* near-interface V_N, Si3N4 on the polar faces of GaN, 1.4 Å from the Si3N4/Ga-face GaN(0001) interface (interface 1), on the GaN side: HISS (remark: one site in one model; one charge is only metastable; the defect moves or rebonds away from this site; the same calculation in HSE06 missed its lab check) (-1/-3) charge transition level above the VBM of GaN 4.33 eV